DFT results

r²SCAN+rVV10 predicts that H2O adsorbed on a full inhibitor layer of (dimethylamino)trimethylsilane (bound by SiMe3(NMe2) + H* → SiC3H9* + C2H7N; 3.0 per nm²) on hydroxylated monoclinic ZrO2 (-111) surface with a bridging OH density of 4.5 nm⁻² (1.33 nm² cell) has a shortest adsorbate–surface O–Zr distance (O of the adsorbate, Zr of the surface) of 2.31 Å, a shortest adsorbate–surface H–O distance (H of the adsorbate, O of the surface) of 1.68 Å, a maximum relative elongation of the molecule's O–H bonds on adsorption of 4 % and a net QTAIM (Bader) charge of the adsorbed species of 0.00 e.